Simulation summary

- PtSiTi [F$\bar{4}$3m, #216]: PET-OMAD-S (machine-learned potential) Poisson's ratio (Voigt–Reuss–Hill average) 0.331, polycrystalline longitudinal sound velocity 5.470 km s⁻¹, transverse acoustic velocity v$_{T}$ in polycrystalline form 2.749 km s⁻¹, θ$_{D}$ from elastic constants 359.8 K